Simulation summary

bixbyite indium oxide [Ia-3, No. 206], Se-on-O substitution, charge +1, spin 1/2, about C1 symmetry, nucleus: In with 5 O at 2.09 to 2.24 Å and 1 Se at 2.90 Å, 2.9 Å from the atom with the most spin
functional: PBEsol on HSE06 geometries
remark: this charge is never the stable one; the sign means little, as η is near 1
C_Q(¹¹⁵In): 133 MHz

Ti2N [P42/mnm], (001) surface, anti-rutile-type structure, 18.1 Å slab, relaxed in the 1×1 cell, cut between atomic planes 1.51 Å apart, with Ti and N outermost on both sides, for the Ti atom 0.04 Å below the outermost atom
functional: r2SCAN
remark: r2SCAN probably overstates the clean faces' magnetism
outward relaxation relative to the bulk-terminated position: -0.08 Å
displacement parallel to the surface from the ideal bulk site: 0.15 Å
partial charge from Bader analysis: 0.73 e
closest Ti-N contact: 1.926 Å
atomic moment μ_at: 0.43 Bohr magnetons

zinc-blende gallium phosphide, Ga vacancy next to a Si-on-Ga substitution, charge 0, spin 1, about Cs symmetry, nucleus: P with 1 Si at 2.23 Å and 2 Ga at 2.38 Å, 3.69 Å from the atom with the most spin
functional: HSE06
remark: rough, as it's sensitive to the k-mesh; the isotropic part lacks core polarization
A_iso(³¹P): 48.9 MHz
³¹P anisotropic hyperfine coupling constant b (A∥ = a + 2b): 9.10 MHz

amorphous gallium-zinc oxide (2:1 Ga:Zn), O atom (bonded to 2 Ga and 1 Zn; 3.75 Å from the defect) at interstitial H (charge +1; as a hydroxyl; nearest metals Ga at 2.4 Å, Ga at 2.6 Å, Zn at 2.6 Å, Ga at 2.6 Å and Zn at 3.2 Å)
functional: HSE06 on r2SCAN geometries
remark: such values missed their lab check; a learned potential made the glass
¹⁷O quadrupole coupling constant (C_Q): 4.74 MHz